Simulation summary

r2SCAN+rVV10//rev-vdW-DF2 gives scission of surface-bound AlH(CH<sub>3</sub>)<sub>2</sub>I into surface-bound AlH(CH<sub>3</sub>)I and CH<sub>3</sub> on the Al termination of θ-CuAl<sub>2</sub>(001) (remark: this method puts whole depositions too far uphill) a ΔE<sub>rxn</sub> (species adsorbed separately) of -0.22 eV. r2SCAN+rVV10 gives the reaction Mo(C6H6)* + H2 → Mo(H2)* + C6H6 (with the co-reactant's H-H bond parted) on amorphous Al<sub>2</sub>O<sub>3</sub> surface model with OH at 7.2 nm⁻² and a bound Mo(C<sub>6</sub>H<sub>6</sub>) species produced from Mo(C<sub>6</sub>H<sub>6</sub>)<sub>2</sub> with loss of C<sub>6</sub>H<sub>6</sub> (1.11 nm² supercell) (remark: not checked against measurements; its electronic state is in doubt; one patch of a glass that a learned potential made; the adsorbed product is no minimum; the precursor's own reaction is doubtful; the slab has a lower form) a reaction energy with the products still adsorbed, referenced to the separated reactants of 0.30 eV and a byproduct desorption energy, E<sub>des</sub> of 0.74 eV. r2SCAN+rVV10 predicts that the reaction HfCp(NMe2)3 → Hf(C5H5)(NMe2)2* + NMe2* (HfCp(NMe2)3 = (cyclopentadienyl)tris(dimethylamido)hafnium) at a full inhibitor layer of bis(dimethylamino)dimethylsilane (bound by SiMe2(NMe2)2 → SiC4H12N* + C2H6N*; 1.3 per nm²) on pristine W(110) (1.48 nm² supercell) (remark: not checked against measurements; the inhibitors move aside, over an unknown barrier) has a reaction energy with the products still adsorbed, referenced to the separated reactants of 1.13 eV. rev-vdW-DF2//r2SCAN+rVV10 predicts that the reaction [CHO2]* + MoCl5 → Cl* + [CHO2]MoCl4* at a full inhibitor layer of HCOOH (bound by HCOOH → CHO2* + ½ H2; 7.2 per nm²) on bare Mo(110) (1.54 nm² cell) (remark: not checked against measurements) has a reaction energy with the products still adsorbed, referenced to the separated reactants of -0.70 eV. optB88-vdW//r2SCAN+rVV10 gives the reaction SiMe3(NMe2) → C5H14NSi* + H* (by C-H scission, on the surface's metal atoms; SiMe3(NMe2) = (dimethylamino)trimethylsilane) on bare tetragonal W2N(001), of the β-Mo2N type (1.46 nm² supercell) (remark: not checked against measurements; its electronic state is in doubt; the slab has a lower form) a reaction energy from the separated reactants to the adsorbed products, with the surface annealed of -2.45 eV. RPBE//rev-vdW-DF2 predicts that the reaction RhCp(CO)2* → RhCp(CO)* + CO* on Si-terminated MnP-type RhSi(011) (axes b < a < c) (remark: this method puts whole depositions too far uphill) has a ΔE<sub>rxn</sub> (species adsorbed separately) of -0.66 eV. rev-vdW-DF2 gives the dissociation of adsorbed Ta(HI)(NH)I to adsorbed Ta(NH)I and HI on N-terminated ε-TaN(10-11) (remark: this method puts whole depositions too far uphill) a ΔE<sub>rxn</sub> (species adsorbed separately) of -0.27 eV. r2SCAN+rVV10 predicts that the reaction H2Se(g) → SeH* + H* (dissociative adsorption) at neighbouring atoms of two dimers in one row (bare Si and bare Si) on clean (001) surface of silicon with 2×1 periodicity (2.36 nm² surface cell) (remark: not checked against measurements; a state with two lone dangling bonds may have a lower, spin-polarized form) has a ΔE<sub>rxn</sub> from the separated reactants to the product of -2.64 eV. PBE0-D3(BJ) on r2SCAN+rVV10 geometries gives the reaction Si-O + H2 → Si-H + H-O of one molecule with one Si-O bond in amorphous SiOCN with 11 at.% H (Si<sub>40</sub>O<sub>40</sub>N<sub>18</sub>C<sub>10</sub>H<sub>14</sub> model) (representative scissile bond of 1.63 Å, attacked Si center bearing 3 O and 1 C, departing O 2-fold coordinated by Si with a bond angle of 160°) (remark: the same calculation in r2SCAN+rVV10 missed its lab check on reaction energies; the glass is a bond-switching model) an energy change on reaction, starting from the free gas and the gas-free glass (negative when favoured) of 2.05 eV. rev-vdW-DF2 predicts that the bond scission of adsorbed Nb(CH<sub>2</sub>)(CH<sub>3</sub>) that gives Nb(CH<sub>3</sub>)* and CH<sub>2</sub>* on the Si-terminated (10-12) surface of NbSi<sub>2</sub> (remark: this method puts whole depositions too far uphill) has a ΔE<sub>rxn</sub> (species adsorbed separately) of -0.10 eV. RPBE//rev-vdW-DF2 gives the conversion of adsorbed IrCl3 and adsorbed aluminum into adsorbed IrCl2 and adsorbed AlCl on Ir(111) (remark: this method puts whole depositions too far uphill; a bond is so stretched that an adsorbate may be little more than its pieces) a ΔE<sub>rxn</sub> (species adsorbed separately) of -1.73 eV. r2SCAN+rVV10//rev-vdW-DF2 gives breakdown of SiCl<sub>3</sub>CH<sub>3</sub> already adsorbed on ruthenium (0001) into CH<sub>3</sub>* and SiCl<sub>3</sub>* (remark: not checked against measurements) a ΔE<sub>rxn</sub> (species adsorbed separately) of -1.58 eV. rev-vdW-DF2//r2SCAN+rVV10 predicts that the reaction H2 → H* + H* on TiC(100) (clean surface) (1.21 nm² supercell) (remark: not checked against measurements) has a reaction energy from the separated reactants to the adsorbed products, with the surface annealed of -0.80 eV. RPBE//rev-vdW-DF2 gives the reaction cyclo[CH(SiI)CHCHCHCH]* → (Cp)* + SiI* on Sc/Si-terminated ScSi(010) (axes c < a < b) (remark: not checked against measurements; the program warned about an electronic state) a ΔE<sub>rxn</sub> (species adsorbed separately) of -1.69 eV. rev-vdW-DF2 predicts that cleavage of adsorbed cyclo[CH(SiH)CHCHCHCH] into adsorbed cyclopentadienyl and adsorbed SiH on the Si-terminated Mo<sub>3</sub>Si(110) surface (remark: not checked against measurements) has a ΔE<sub>rxn</sub> (species adsorbed separately) of -0.21 eV. r2SCAN+rVV10//rev-vdW-DF2 predicts that the surface reaction MoO<sub>2</sub>(HCl)N(ads) → MoO<sub>2</sub>N(ads) + HCl(ads) on Mo/N-terminated β-Mo<sub>2</sub>N(001) (remark: this method puts whole depositions too far uphill) has a ΔE<sub>rxn</sub> (species adsorbed separately) of -0.13 eV. rev-vdW-DF2//r2SCAN+rVV10 gives the reaction SiMe3(NMe2) → SiMe3* + NMe2* (SiMe3(NMe2) = (dimethylamino)trimethylsilane) on pristine Pt(111) (1.07 nm² supercell) (remark: not checked against measurements; its electronic state is in doubt) a reaction energy from the separated reactants to the adsorbed products, with the surface annealed of -1.42 eV. rev-vdW-DF2 predicts that the ligand dissociation step Ti(cyclo[CCHCHCHCH])Cl<sub>3</sub>(ad) → cyclo[CCHCHCHCH](ad) + TiCl<sub>3</sub>(ad) on the Al-terminated (110) facet of Al<sub>3</sub>Ti (remark: this method puts whole depositions too far uphill) has a ΔE<sub>rxn</sub> (species adsorbed separately) of 0.63 eV. rev-vdW-DF2 predicts that the decomposition of surface-bound CH<sub>3</sub>NHC to surface-bound CH<sub>3</sub>NC and hydrogen adatom on Cu(111) (remark: not checked against measurements) has a ΔE<sub>rxn</sub> (species adsorbed separately) of -0.03 eV. optB88-vdW//rev-vdW-DF2 predicts that the step from NH<sub>3</sub>* + Cl* to NH<sub>2</sub>* + HCl* on the C49-TiSi<sub>2</sub>(021) slab terminated by silicon (axes chosen so that b > c > a) (remark: not checked against measurements) has a ΔE<sub>rxn</sub> (species adsorbed separately) of 0.59 eV. rev-vdW-DF2 gives the reaction cyclo[CH(SiI3)CHCHCHCH]* → cyclo[CH(SiI2)CHCHCHCH]* + I* on Si-terminated TaSi2(10-12) (remark: not checked against measurements; the surface itself rearranges) a ΔE<sub>rxn</sub> (species adsorbed separately) of -1.63 eV. r2SCAN on r2SCAN+rVV10 geometries gives the reaction Si-F + HCl → Si-Cl + HF of one molecule with one Si-F bond in FSG dielectric (SiOF) with [F] = 7 at.% (Si<sub>36</sub>F<sub>8</sub>O<sub>68</sub>) (3 typical bonds, averaged) (remark: the same calculation in r2SCAN+rVV10 missed its lab check on reaction energies; the glass is a bond-switching model) a reaction energy E<sub>rxn</sub> (w.r.t. the isolated molecule and bare glass, by-product outgassed, negative if downhill) of 0.76 eV. r2SCAN+rVV10//rev-vdW-DF2 gives the decomposition of surface-bound BH<sub>2</sub>F to surface-bound BHF and hydrogen adatom on Rh(211) (remark: not checked against measurements; the slab's lower magnetic state isn't used) a ΔE<sub>rxn</sub> (species adsorbed separately) of 0.59 eV. r2SCAN+rVV10//rev-vdW-DF2 gives the reaction Ir(Me-amd)(CO)2* → Ir(Me-amd)(CO)* + CO* on Al/Ir-terminated IrAl(110) (Me-amd: N,N'-dimethylacetamidinate) (remark: this method puts whole depositions too far uphill) a ΔE<sub>rxn</sub> (species adsorbed separately) of -0.95 eV.